DFT results

At the r²SCAN+rVV10 level, U3TiSb5 (P63/mcm) shows an enthalpy of formation of -0.68 eV per atom.
At the r²SCAN+rVV10 level, Tl3CrSb2Te6 (C2/m) shows a Tl 6s projected DOS at the Fermi level (states/eV per Tl atom) of 0.006, a Tl 6p projected DOS at the Fermi level (states/eV per Tl atom) of 0.018, a Cr 3d projected DOS at the Fermi level (states/eV per Cr atom) of 0.11, a Sb 5s projected DOS at the Fermi level (states/eV per Sb atom) of 0.001, a Sb 5p projected DOS at the Fermi level (states/eV per Sb atom) of 0.013 and a Te 5s projected DOS at the Fermi level (states/eV per Te atom) of 0.004.
According to r²SCAN+rVV10, Ag1 Cs1 La2 S4 (Cmcm) has an enthalpy of formation of -1.93 eV per atom.
According to hybrid DFT (HSE06), Mn1 Pa2 S4 Se1 (C2/m) has a calculated E$_g$ (direct) of 0.71 eV.
At the r²SCAN+rVV10 level, AlSiSe3 (P-31m) shows a 11 component of the elastic stiffness tensor in Voigt notation of 143 GPa, a 12 component of the elastic stiffness tensor in Voigt notation of 36.7 GPa, a 13 component of the elastic stiffness tensor in Voigt notation of 7.5 GPa, a 33 component of the elastic stiffness tensor in Voigt notation of 32.5 GPa, a 44 component of the elastic stiffness tensor in Voigt notation of 6.0 GPa and a 15 component of the elastic stiffness tensor in Voigt notation of 2.1 GPa.
At the r²SCAN+SOC level, Ni8 Pt2 Si1 (C2/m) shows an anisotropy constant K of 2.11 MJ/m³, a MAE of 0.21 meV per magnetic atom, a magnetic anisotropy field H$_K$ of 12 T, a magnetic hardness parameter of 3.78, a theoretical (BH)_max of 37 kJ/m³ and a spin magnetization of 0.43 T.
According to r²SCAN+rVV10, Ag1 Cl6 Na2 Tl3 (C2/m) has a principal component of the electric field gradient at the sodium site of 0.23 ×10²¹ V/m², an asymmetry parameter η of the Na EFG tensor of 0.01, an absolute value of eQV_zz/h at the sodium nucleus of 0.577 MHz, a max. NQR freq. (Na) of 0.289 MHz, a principal component of the electric field gradient at the silver site of 1.36 ×10²¹ V/m² and an asymmetry parameter η of the Ag EFG tensor of 0.12.
According to DFT (r2SCAN), Ru1 Sc1 Sn1 (P4/nmm) has a ⟨q$_{Bader}$⟩(Sc) of 1.54 e, a ⟨q$_{Bader}$⟩(Ru) of -1.10 e and a ⟨q$_{Bader}$⟩(Sn) of -0.44 e.
At the r²SCAN+rVV10 level, Ac1 Na3 Pm2 Se6 (C2/m) shows a VB1–VB2 splitting of 0.00 eV.
According to r²SCAN+rVV10, Br8 Ca1 Li2 Np1 (P$\bar{1}$) has a total magnetic moment per atom of 0.25 μB/atom.
According to DFT (r2SCAN), ZrCuGeAs (P4/nmm) has an imaginary part of the interband dielectric function at 0.5 eV of 50, an imaginary part of the interband dielectric function at 0.75 eV of 42, an imaginary part of the interband dielectric function at 1 eV of 46, an imaginary part of the interband dielectric function at 1.25 eV of 30, an imaginary part of the interband dielectric function at 1.5 eV of 25 and an imaginary part of the interband dielectric function at 2 eV of 26.
According to DFT (r2SCAN), N4 Na2 P1 Ta1 (I$\bar{4}$) has a VB1–VB2 splitting of 0.00 eV.
According to DFT (r2SCAN), Hf1 O4 Zr1 (I4$_1$md) has a ⟨q$_{Bader}$⟩(Hf) of 2.75 e, a ⟨q$_{Bader}$⟩(Zr) of 2.72 e and a ⟨q$_{Bader}$⟩(O) of -1.37 e.
At the r²SCAN+rVV10 level, Y8AsTe3S3 (R-3m) shows an Y 4d projected DOS at the Fermi level (states/eV per Y atom) of 0.54, an As 4s projected DOS at the Fermi level (states/eV per As atom) of 0.002, an As 4p projected DOS at the Fermi level (states/eV per As atom) of 0.047, a Te 5s projected DOS at the Fermi level (states/eV per Te atom) of 0.004, a Te 5p projected DOS at the Fermi level (states/eV per Te atom) of 0.070 and a S 3p projected DOS at the Fermi level (states/eV per S atom) of 0.037.
At the DFT (r2SCAN) level, Mn1 Ni1 Rb1 S3 (P2$_1$/m) shows a mean atoms-in-molecules (AIM) basin volume for Rb of 26.7 Å³, a mean atoms-in-molecules (AIM) basin volume for Ni of 11.6 Å³, a mean atoms-in-molecules (AIM) basin volume for Mn of 10.6 Å³ and a mean atoms-in-molecules (AIM) basin volume for S of 27.7 Å³.
At the DFT (r2SCAN) level, Cd1 O8 Rb1 S2 (P$\bar{3}$) shows a m(Cd) of 0.04 μ_B.
According to hybrid DFT (HSE06), HgTe (Pnma) has a calculated E$_g$ (direct) of 0.99 eV, a calculated E$_g$ (with SOC) of 0.64 eV and a calculated spin-orbit-corrected direct band-gap energy of 0.84 eV. Experiment gives HgTe (F-43m) a band gap of 0.0 eV (300 K). Experiment gives HgTe (zincblende, F-43m) a band gap of 0.0 eV (298 K, zero-gap, direct).
According to DFT (r2SCAN), Al1 C4 Ti3 (Pm$\bar{3}$m) has a plasma frequency of 4.58 eV, a r.m.s. Fermi speed of 4.81 ×10⁵ m/s and a ρλ of 12.0 ×10⁻¹⁶ Ω m².
According to DFT (r2SCAN), C1 Fe2 Si1 Y1 (Cmcm) has an Y 4d projected DOS at the Fermi level (states/eV per Y atom) of 0.27, a Fe 3d projected DOS at the Fermi level (states/eV per Fe atom) of 0.52, a Si 3p projected DOS at the Fermi level (states/eV per Si atom) of 0.18 and a C 2p projected DOS at the Fermi level (states/eV per C atom) of 0.15.
According to DFT (r2SCAN), Ba1 Ca2 Pd1 (Cmcm) has a (ρλ)_max (worst transport axis) of 45.1 ×10⁻¹⁶ Ω m².
According to r²SCAN+rVV10, B2 P2 Rb2 S9 (Pmn2$_1$) has a shortest B–S distance of 1.95 Å, a shortest P–S distance of 1.96 Å and a shortest Rb–S distance of 3.31 Å.
At the DFT (r2SCAN) level, Ag1 Ge1 In1 O4 (I$\bar{4}$) shows an electron effective mass m$_n$* (density of states) of 0.31 m_e, a N$_c$ at 300 K of 4.2e+18 cm⁻³, a hole effective mass of 4.9 m_e, a hole density-of-states effective mass of 14 m_e, an effective valence band density of states (300 K) of 1.4e+21 cm⁻³ and a VB1–VB2 splitting of 0.51 eV.
At the r²SCAN+rVV10 level, C$_8$H$_{10}$CdCl$_2$N$_4$ (Pc) shows a 44 component of the elastic stiffness tensor in Voigt notation of 11.7 GPa, a 55 component of the elastic stiffness tensor in Voigt notation of 5.8 GPa, a 66 component of the elastic stiffness tensor in Voigt notation of 6.1 GPa, a 15 component of the elastic stiffness tensor in Voigt notation of 3.1 GPa, a 25 component of the elastic stiffness tensor in Voigt notation of -0.5 GPa and a 35 component of the elastic stiffness tensor in Voigt notation of 2.6 GPa.
At the DFT (r2SCAN) level, Rb2MnFeH6 (P-3m1) shows an absolute value of eQV_zz/h at the manganese nucleus of 107 MHz, a max. NQR freq. (Mn) of 32.2 MHz, a principal component of the electric field gradient at the iron site of 1.05 ×10²¹ V/m², an asymmetry parameter η of the Fe EFG tensor of 0.00, a principal component of the electric field gradient at the hydrogen site of 0.71 ×10²¹ V/m² and an asymmetry parameter η of the H EFG tensor of 0.58.